rev-vdW-DF2 gives the Cl_Se defect (next to 2 Ir and 1 Ni) in IrNiSe4 [C2/m] (1 in 24) a density of states within about 0.4 eV of the Fermi level of 0.453 states/eV per atom.

GAM predicts that δ-AuSn [P63/mmc] has a density of states within about 0.4 eV of the Fermi level of 0.394 states/eV per atom.